1. In2BiSe3S in C2/m: LDA (remark: doubtful: it includes the strain energy of another functional's geometry) energy of mixing from In2BiS4 and In2BiSe4 in the Imma structure 4.352 meV/atom
2. In2BiSe2S2 in Imma: PBEsol (remark: doubtful: the cell and its end members may not have kept one structure) energy of mixing from In2BiS4 and In2BiSe4 in the Imma structure 7.796 meV/atom
3. In4Bi2SeS7 in Cm, No. 8: r2SCAN (remark: doubtful: the cell and its end members may not have kept one structure) energy of mixing from In2BiS4 and In2BiSe4 in the Imma structure 1.421 meV/atom